With SevenNet-0 (machine-learned potential), we obtain for CaCu5-type GdCo5 (uniaxially strained by -1.5% along [0001]) an energy relative to the unstrained cell of 1.556 meV/atom and a uniaxial stress, positive in tension of -2.355 GPa.

Calculations on Y2Sc3N5 (R-3m, #166) (under biaxial strain of -0.5% in the (0001) plane) with DFT-LDA yield an energy relative to the unstrained cell of 0.906 meV/atom and a mean in-plane stress, positive in tension of -2.246 GPa.

With PET-OMAD-S (machine-learned potential), we obtain for orthorhombic PtSi (Pnma) (+2% uniaxial strain along [100]) an energy relative to the unstrained cell of 2.350 meV/atom and a uniaxial stress, positive in tension of 2.562 GPa.

With PET-OMat-S (machine-learned potential), we obtain for a two-dimensional crystal of HfTi2Se6 (uniaxial strain εyy = +2.4%, y in-plane and ⊥ shortest lattice vector) an energy relative to the unstrained cell of 3.873 meV/atom and a uniaxial stress, positive in tension of 1.328 N/m.

With SevenNet-0 (machine-learned potential), we obtain for Mn6SnGeC2 (P4/mmm, #123) (uniaxially strained by +2% along [001]) an energy relative to the unstrained cell of 2.819 meV/atom and a uniaxial stress, positive in tension of 3.880 GPa.

Calculations on WSSe (P-6m2, #187) (+4.5% biaxial strain parallel to (0001), zero out-of-plane strain) with PET-OMat-S+D3(BJ) (machine-learned potential) yield an energy relative to the unstrained cell of 57.10 meV/atom and a mean in-plane stress, positive in tension of 9.911 GPa.

With PBE+D3(BJ), we obtain for Si2N2O (Cmc21) (-1.5% biaxial strain in the (010) plane) an energy relative to the unstrained cell of 4.859 meV/atom and a mean in-plane stress, positive in tension of -4.573 GPa.

Calculations on VTiSi2 (Cmmm, #65) (+3% [001] uniaxial strain, lateral dimensions fixed) with MACE-MPA-0 (machine-learned potential) yield an energy relative to the unstrained cell of 10.40 meV/atom and a uniaxial stress, positive in tension of 7.568 GPa.

Calculations on Hf2SnSiO8 (I-4m2) (-1.5% biaxial strain in the (110) plane) with DFT (PBEsol) yield an energy relative to the unstrained cell of 5.185 meV/atom and a mean in-plane stress, positive in tension of -4.560 GPa.

Calculations on trigonal tellurium (P3_221, #154) (uniaxially strained by -1.5% along [1-100]) with PET-OMat-S+D3(BJ) (machine-learned potential) yield an energy relative to the unstrained cell of 0.159 meV/atom and a uniaxial stress, positive in tension of -0.093 GPa.

With MACE-MPA-0 (machine-learned potential), we obtain for Nb8AsP7 (C2) (+1.5% uniaxial strain along [100]) an energy relative to the unstrained cell of 3.583 meV/atom and a uniaxial stress, positive in tension of 4.789 GPa.

With DFT (PBEsol), we obtain for CdZnSe2 (R3m) (+3% biaxial strain in the (0001) plane) an energy relative to the unstrained cell of 12.71 meV/atom and a mean in-plane stress, positive in tension of 2.776 GPa.

With PET-OMAD-S+D3(BJ) (machine-learned potential), we obtain for InGaSeTe (Cm, #8) (+1.5% biaxial strain parallel to (100), zero out-of-plane strain) an energy relative to the unstrained cell of 3.431 meV/atom and a mean in-plane stress, positive in tension of 1.292 GPa.

Calculations on Ag5AuIn2 (C222, #21) (uniaxially strained by -1.6% along [010]) with DFT (PBEsol) (remark: doubtful) yield an energy relative to the unstrained cell of 0.856 meV/atom.

With PET-OMAD-S (machine-learned potential), we obtain for PtCu4Al2 (R3m) (+1.6% uniaxial strain along [0001]) an energy relative to the unstrained cell of 1.806 meV/atom and a uniaxial stress, positive in tension of 2.710 GPa.

Calculations on nitratine (NaNO3) (R-3c) (-2.4% biaxial strain in the (0001) plane) with DFT (PBEsol) yield an energy relative to the unstrained cell of 3.395 meV/atom and a mean in-plane stress, positive in tension of -1.609 GPa.